First-principles data

Compound	Symmetry	System	Theory	d_NN(Au–Te) at q = +1 [Å]
Mg₃CdTe₄	P-43m, #215	Au interstitial defect (Auᵢ), chemically ordered alloy	DFT-HSE06	2.74